First-principles data

Within r²SCAN, CaYCu2Sn2 in P-3m1 is found to have a NN Cu–Sn separation of 2.61 Å, a NN Y–Cu separation of 3.08 Å and a NN Ca–Sn separation of 3.31 Å. Within r²SCAN, Ag2GaSnS4 in I-4 is found to have a NN Ga–S separation of 2.29 Å, a NN Ag–S separation of 2.54 Å and a NN Sn–S separation of 2.60 Å.